- Ta(HF)(NH)F* on the N-terminated ε-TaN(101̄1) surface: rev-vdW-DF2 N–H bond length in the adsorbate 1.02 angstrom